Formula  Case  Functional  Remark  Reduction energy of the stoichiometric interface (relative to O2 at 0 K, uncorrected) [eV per O removed]
polar orthorhombic Hf0.5Zr0.5O2(111) thin film (space group Pca2_1) with iridium (111) top and bottom electrodes shorted together  6 cation planes thick, ordered alloy, fcc Ir strained to fit the film, abrupt single-domain model, polarization counted from cubic fluorite, with 1 O removed for each outermost cation at its top interface, polarized away from the top interface  LDA on r2SCAN+rVV10 geometries  not checked against measurements; includes any change in the interface's reconstruction  3.63
a shorted capacitor of polar (Pca21) ZrO2 (001) between Ti-ended TiN(111) electrodes  8 cation planes thick, rock-salt TiN strained to fit the film, abrupt single-domain model, polarization counted from cubic fluorite, with 1/2 O removed for each outermost cation at its top interface, polarized toward the top interface  RPBE on r2SCAN+rVV10 geometries  not checked against measurements; includes any change in the interface's reconstruction  4.53